Formula	System	Functional	Result
alpha-Al2O3	(Y_Al–Ca_Al) defect complex, charge 0, spin 1/2, about C1 symmetry, nucleus: Al with 6 O at 1.84 to 1.98 Å, 1.98 Å from the atom with the most spin	hybrid DFT (HSE06)	²⁷Al nuclear quadrupole coupling constant (NQCC) 6.44 MHz; η 0.85; atomic spin population (Voronoi partitioning) 0.000 electrons; spin-up minus spin-down s occupation in the atom's PAW sphere -0.001 electrons; spin-up minus spin-down p occupation in the atom's PAW sphere -0.001 electrons; d contribution to the site's PAW-sphere spin magnetisation 0.001 electrons
2H-AlN	(Zr_Al–Ca_Al) defect complex, charge +1, spin 1/2, about C1 symmetry, nucleus: Al with 4 N at 1.85 to 1.90 Å, 1.9 Å from the atom with the most spin, the lower in isotropic coupling's size of 2 such	DD-PBE0 on HSE06 geometries	²⁷Al nuclear quadrupole coupling constant (NQCC) 5.93 MHz; atomic spin population (Voronoi partitioning) -0.004 electrons